DFT results

Calculations on CuHgSI (010) (space group Pna21, #33) (slab thickness = 12.5 Å) with GAM (remark: doubtful: it includes the strain energy of another functional's geometry) yield an E_surf of 0.16 J/m^2. Calculations on a Nb-for-Pb substitution in galena (PbS) (1-in-16 replacement) with GGA-PBEsol (remark: doubtful: the moment doesn't fit the electron count, so bands are partly filled on this k-mesh) yield a M_tot per cell of 1.597 μB and a largest local magnetic moment (spin contribution) of 0.862 μB. With PET-MAD-S 1.6 (machine-learned potential), we obtain for Ge2SeTe (space group Cm, #8) a volume per atom of 25.8 Å³/atom. Calculations on a neutral La interstitial in SrLa2AlO (space group P4/mmm) (30-atom cell) with r²SCAN yield a maximum displacement of a host atom from its unrelaxed position of 1.007 Å. Calculations on Ta2Se3 (110) (space group P21/m, #11) (slab thickness = 8.9 Å) with r²SCAN yield an EA of 3.46 eV. With HSE, we obtain for LaO2 (010) (space group C2/m, #12) (slab thickness = 6.1 Å) an EA of 0.83 eV. With GGA-PBEsol, we obtain for neutral antisite Hg on the Zn sublattice (site 2 of 5) in Hg3Zn5S4Se4 (space group Pm, #6) (32-atom supercell) a calculated width of the largest electronic gap close to EF of 0.337 eV and a calculated energy separation between the highest filled and lowest empty states of 0.337 eV. Calculations on a neutral Ar interstitial in TaSe4 (space group C2/c, #15) (30-atom supercell) with GGA-PBEsol yield a DOS near EF (about ±0.4 eV) of 0.255 states/eV per atom.